First-principles data

## step MoO2I2* + B* → MoO2I* + BI* on Mo(110) with a preadsorbed B coverage of 23.2 nm⁻², in-plane cell area 1.12 nm²
harmonic transition-state theory on r2SCAN+rVV10//rev-vdW-DF2 results
remark: the same calculation in rev-vdW-DF2 missed its lab check on clean surfaces' barriers; the path may rise further; only an estimate, as no saddle converged; may be too fast, as any rise to the separated fragments isn't counted
200 °C forward rate constant per site at unit coverages, log10(k/s⁻¹): 5.0
300 °C forward rate constant per site at unit coverages, log10(k/s⁻¹): 6.3
400 °C forward rate constant per site at unit coverages, log10(k/s⁻¹): 7.2

## dissociation of adsorbed PCH3 into adsorbed CH3 and P on Cu(111)
harmonic transition-state theory on optB88-vdW//rev-vdW-DF2 results
remark: the same calculation in rev-vdW-DF2 missed its lab check on barriers
log10 k_fwd (s⁻¹) at 200 °C: 0.0
log10 k_fwd (s⁻¹) at 300 °C: 2.3
log10 k_fwd (s⁻¹) at 400 °C: 3.8
log10 of the reverse rate coefficient in s⁻¹ per surface site at 300 °C, for unit coverages of the reacting species: 8.1

## reaction of adsorbed ZrBr4 with adsorbed AlCl3 to adsorbed AlBrCl3 and adsorbed ZrBr3 on Al-terminated D0₂₃-ZrAl3(110)
harmonic transition-state theory on optB88-vdW//rev-vdW-DF2 results
remark: the same calculation in rev-vdW-DF2 missed its lab check on barriers; a lower path, on which other bonds change too, may exist; a reactant or product has no intact minimum
200 °C forward rate constant per site at unit coverages, log10(k/s⁻¹): -11.0
300 °C forward rate constant per site at unit coverages, log10(k/s⁻¹): -6.8
400 °C forward rate constant per site at unit coverages, log10(k/s⁻¹): -3.9

## reaction N2H4* → 2 NH2* on Ru(0001) precovered with 1.3 dmpd per nm², 1.59 nm² cell, dmpd: 2,4-dimethylpentadienyl
harmonic transition-state theory on rev-vdW-DF2 results
remark: this method missed its lab check on clean surfaces' barriers
log10 k_fwd (s⁻¹) at 200 °C: 11.0
log10 k_fwd (s⁻¹) at 300 °C: 11.4
log10 k_fwd (s⁻¹) at 400 °C: 11.7
log10 of the reverse rate coefficient in s⁻¹ per surface site at 300 °C, for unit coverages of the reacting species: -4.6

## decomposition of the PF adsorbate to F and P adatoms on silicon-terminated Mo5Si3(110)
harmonic transition-state theory on RPBE//rev-vdW-DF2 results
log10 k_fwd (s⁻¹) at 200 °C: 9.6
log10 k_fwd (s⁻¹) at 300 °C: 10.1
log10 k_fwd (s⁻¹) at 400 °C: 10.4
log10 of the reverse rate coefficient in s⁻¹ per surface site at 300 °C, for unit coverages of the reacting species: 1.1

## Al(CH3CH(CH2)CH3)2(C5H5)_ads → Al(CH3CH(CH2)CH3)(C5H5)_ads + CH3CH(CH2)CH3_ads on the Al-terminated Ni2Al3 (10-11) surface
harmonic transition-state theory on r2SCAN+rVV10//rev-vdW-DF2 results
remark: the same calculation in rev-vdW-DF2 missed its lab check on barriers; an adsorbate's ring lies on the surface, and has nearly left its metal
log10 k_fwd (s⁻¹) at 200 °C: 8.1
log10 k_fwd (s⁻¹) at 300 °C: 8.8
log10 k_fwd (s⁻¹) at 400 °C: 9.3

## NH3* → NH2* + H* on EtCp-precovered Ir(211) (1.6 EtCp/nm²), in-plane cell area 1.82 nm²
harmonic transition-state theory on RPBE//rev-vdW-DF2 results
log10 k_fwd (s⁻¹) at 200 °C: 5.3
log10 k_fwd (s⁻¹) at 300 °C: 6.6
log10 k_fwd (s⁻¹) at 400 °C: 7.6
log10 of the reverse rate coefficient in s⁻¹ per surface site at 300 °C, for unit coverages of the reacting species: 0.3

## dissociation of adsorbed CoCl2 into CoCl* and Cl* on Si-terminated CoSi2(111) bearing 5.4 CH3 per nm², in-plane cell area 1.12 nm²
harmonic transition-state theory on RPBE//rev-vdW-DF2 results
remark: the surface itself rearranges; the layer rearranges into a lower form than its reference; the saddle has no imaginary mode on a rigid slab
log10 k_fwd (s⁻¹) at 200 °C: 5.8
log10 k_fwd (s⁻¹) at 300 °C: 7.0
log10 k_fwd (s⁻¹) at 400 °C: 7.8
log10 of the reverse rate coefficient in s⁻¹ per surface site at 300 °C, for unit coverages of the reacting species: 3.3

## SiBrI3* → SiBrI2* + I* on the Mo/Si-terminated (110) surface of tetragonal MoSi2
harmonic transition-state theory on optB88-vdW//rev-vdW-DF2 results
remark: the same calculation in rev-vdW-DF2 missed its lab check on barriers; the barrier may be too low, as DFT didn't follow the whole path
log10 k_fwd (s⁻¹) at 200 °C: 9.3
log10 k_fwd (s⁻¹) at 300 °C: 9.8
log10 k_fwd (s⁻¹) at 400 °C: 10.2
log10 of the reverse rate coefficient in s⁻¹ per surface site at 300 °C, for unit coverages of the reacting species: 2.7
log10 of the reactive uptake coefficient per gas-surface collision at T = 300 °C: 0.0

## splitting of adsorbed SiIOCH3 into adsorbed SiOCH3 and one iodine adatom on the silicon-terminated (210) face of HfSi (axis lengths b < c < a)
harmonic transition-state theory on optB88-vdW//rev-vdW-DF2 results
remark: the same calculation in rev-vdW-DF2 missed its lab check on barriers
log10 k_fwd (s⁻¹) at 200 °C: 12.1
log10 k_fwd (s⁻¹) at 300 °C: 12.2
log10 k_fwd (s⁻¹) at 400 °C: 12.3
log10 of the reverse rate coefficient in s⁻¹ per surface site at 300 °C, for unit coverages of the reacting species: 11.6

## reaction Cu(cyclo[CCHCHCHCH])(P(CH3)3)* → Cu(P(CH3)3)* + cyclo[CCHCHCHCH]* on Al-terminated θ-CuAl2(001)
harmonic transition-state theory on rev-vdW-DF2 results
remark: this method missed its lab check on barriers; no saddle, as the path falls straight to the products
log10 k_fwd (s⁻¹) at 200 °C: 11.8
log10 k_fwd (s⁻¹) at 300 °C: 11.8
log10 k_fwd (s⁻¹) at 400 °C: 11.9
log10 of the reverse rate coefficient in s⁻¹ per surface site at 300 °C, for unit coverages of the reacting species: 5.8

## dissociation of adsorbed AlI3 into adsorbed AlI2 and I on CH2CHCH2-precovered Al/Rh-terminated RhAl(110) (3.0 CH2CHCH2/nm²), in-plane cell area 1.01 nm²
harmonic transition-state theory on optB88-vdW//rev-vdW-DF2 results
remark: the same calculation in rev-vdW-DF2 missed its lab check on clean surfaces' barriers; no saddle, and the path may rise further; may be too fast, as any rise to the separated fragments isn't counted
log10 k_fwd (s⁻¹) at 200 °C: 4.1
log10 k_fwd (s⁻¹) at 300 °C: 5.6
log10 k_fwd (s⁻¹) at 400 °C: 6.6
log10 of the unblocked reaction probability per gas-surface encounter at 300 °C (no blocking by the layer): 0.0

## Hf(NH)F2* + H* → Hf(NH)F* + HF* on HfN(100) (Hf/N termination)
harmonic transition-state theory on RPBE//rev-vdW-DF2 results
remark: freeing the products takes more than this barrier; a lower minimum lies just before the saddle; a reactant or product has no intact minimum
200 °C forward rate constant per site at unit coverages, log10(k/s⁻¹): -15.9
300 °C forward rate constant per site at unit coverages, log10(k/s⁻¹): -10.8
400 °C forward rate constant per site at unit coverages, log10(k/s⁻¹): -7.2

## surface reaction AlH3Cl* + RuCl3* ⟶ RuHCl3* + AlH2Cl* on the Al/Ru-terminated RuAl(110) slab
harmonic transition-state theory on rev-vdW-DF2 results
remark: this method missed its lab check on barriers; the path may rise further; only an estimate, as no saddle converged
200 °C forward rate constant per site at unit coverages, log10(k/s⁻¹): 11.2
300 °C forward rate constant per site at unit coverages, log10(k/s⁻¹): 11.5
400 °C forward rate constant per site at unit coverages, log10(k/s⁻¹): 11.7
log10 of the reverse rate coefficient in s⁻¹ per surface site at 300 °C, for unit coverages of the reacting species: 0.6

## decomposition of Si3H8* to SiH3SiH2* + SiH3* on acac-covered Co/Si-terminated CoSi(100) at 2.6 acac/nm², 1.56 nm² cell, acac: acetylacetonate
harmonic transition-state theory on rev-vdW-DF2 results
remark: this method missed its lab check on clean surfaces' barriers; an adsorbate has partly split; it may split as it lands
log10 k_fwd (s⁻¹) at 200 °C: 1.9
log10 k_fwd (s⁻¹) at 300 °C: 3.8
log10 k_fwd (s⁻¹) at 400 °C: 5.1

## reaction Ni(CH2CHCH2)(Cp)* → Ni(CH2CHCH2)* + (Cp)* on Si-terminated NiSi2(111) precovered with 7.8 Cl per nm², in-plane cell area 1.15 nm²
harmonic transition-state theory on rev-vdW-DF2 results
remark: this method missed its lab check on clean surfaces' barriers; the surface itself rearranges; the layer rearranges into a higher form than its reference, and a lower one may exist; DFT didn't follow the whole path; may be too fast, as any rise to the separated fragments isn't counted
log10 k_fwd (s⁻¹) at 200 °C: -15.4
log10 k_fwd (s⁻¹) at 300 °C: -10.7
log10 k_fwd (s⁻¹) at 400 °C: -7.3
log10 of the unblocked reaction probability per gas-surface encounter at 300 °C (no blocking by the layer): -22.3

## CH dissociation (CH* → C* + H*) on Rh(211) with atomic carbon preadsorbed at 5.6 nm⁻², in-plane cell area 1.07 nm²
harmonic transition-state theory on r2SCAN+rVV10//rev-vdW-DF2 results
remark: the same calculation in rev-vdW-DF2 missed its lab check on clean surfaces' barriers; the layer rearranges into a lower form than its reference; the layer has a lower arrangement that the search missed; the surface itself rearranges; counts from the reactant's rearranged layer; the slab's lower magnetic state isn't used
log10 k_fwd (s⁻¹) at 200 °C: 1.5
log10 k_fwd (s⁻¹) at 300 °C: 3.6
log10 k_fwd (s⁻¹) at 400 °C: 5.1
log10 of the reverse rate coefficient in s⁻¹ per surface site at 300 °C, for unit coverages of the reacting species: 5.1

## reaction SiCH3* + H* → CH4* + Si* on Si/Ti-terminated Ti5Si3(0001)
harmonic transition-state theory on rev-vdW-DF2 results
remark: this method missed its lab check on barriers; the program warned about an electronic state; a stray imaginary mode, so a lower structure may lie near; a lower path, on which other bonds change too, may exist; a much lower path may exist
200 °C forward rate constant per site at unit coverages, log10(k/s⁻¹): -26.6
300 °C forward rate constant per site at unit coverages, log10(k/s⁻¹): -19.4
400 °C forward rate constant per site at unit coverages, log10(k/s⁻¹): -14.3
log10 of the reverse rate coefficient in s⁻¹ per surface site at 300 °C, for unit coverages of the reacting species: -9.0

## the reaction Ta(CH3O)(NH2)* → Ta(NH2)* + CH3O* on N-terminated ε-TaN(10-11)
harmonic transition-state theory on rev-vdW-DF2 results
remark: this method missed its lab check on barriers
log10 k_fwd (s⁻¹) at 200 °C: 1.9
log10 k_fwd (s⁻¹) at 300 °C: 3.7
log10 k_fwd (s⁻¹) at 400 °C: 5.0
log10 of the reverse rate coefficient in s⁻¹ per surface site at 300 °C, for unit coverages of the reacting species: 6.5

## the reaction Mo(NH3)(PF3)4* → Mo(NH2)(PF3)4* + H* on Mo/N-terminated β-Mo2N(001)
harmonic transition-state theory on optB88-vdW//rev-vdW-DF2 results
remark: the same calculation in rev-vdW-DF2 missed its lab check on barriers
log10 k_fwd (s⁻¹) at 200 °C: 6.5
log10 k_fwd (s⁻¹) at 300 °C: 7.5
log10 k_fwd (s⁻¹) at 400 °C: 8.2
log10 of the reverse rate coefficient in s⁻¹ per surface site at 300 °C, for unit coverages of the reacting species: -6.9

## CH2NH2(ads) → CH2NH(ads) + H(ads) on Al/Cu-terminated η2-CuAl(001) in the b < c < a axis setting
harmonic transition-state theory on RPBE//rev-vdW-DF2 results
log10 k_fwd (s⁻¹) at 200 °C: 2.0
log10 k_fwd (s⁻¹) at 300 °C: 4.0
log10 k_fwd (s⁻¹) at 400 °C: 5.4
log10 of the reverse rate coefficient in s⁻¹ per surface site at 300 °C, for unit coverages of the reacting species: 5.2

## surface reaction WO2Cl2_ad → WOCl2_ad + O_ad on Si-terminated WSi2(112) (tetragonal phase) in the presence of 7.2 coadsorbed H per nm², in-plane cell area 1.24 nm²
harmonic transition-state theory on r2SCAN+rVV10//rev-vdW-DF2 results
remark: the same calculation in rev-vdW-DF2 missed its lab check on clean surfaces' barriers; the layer rearranges into a higher form than its reference, and a lower one may exist; may be too fast, as any rise to the separated fragments isn't counted
log10 k_fwd (s⁻¹) at 200 °C: 1.8
log10 k_fwd (s⁻¹) at 300 °C: 3.7
log10 k_fwd (s⁻¹) at 400 °C: 5.0

## reaction Sc(CH3NC(CH3)NCH2)Cp2* → ScCp2* + CH3NC(CH3)NCH2* on Sc/Si-terminated ScSi(010) (axes c < a < b)
harmonic transition-state theory on optB88-vdW//rev-vdW-DF2 results
remark: the same calculation in rev-vdW-DF2 missed its lab check on barriers; an adsorbate's ring lies on the surface, and has nearly left its metal; only an estimate, as no saddle converged
log10 k_fwd (s⁻¹) at 200 °C: 1.8
log10 k_fwd (s⁻¹) at 300 °C: 3.7
log10 k_fwd (s⁻¹) at 400 °C: 5.1

## the reaction SiClCH2CHCH2* → CH2CHCH2* + SiCl* on Ni/Si-terminated NiSi(010) (axes b < a < c)
harmonic transition-state theory on optB88-vdW//rev-vdW-DF2 results
remark: the same calculation in rev-vdW-DF2 missed its lab check on barriers
log10 k_fwd (s⁻¹) at 200 °C: 2.0
log10 k_fwd (s⁻¹) at 300 °C: 4.0
log10 k_fwd (s⁻¹) at 400 °C: 5.4
log10 of the reverse rate coefficient in s⁻¹ per surface site at 300 °C, for unit coverages of the reacting species: 3.8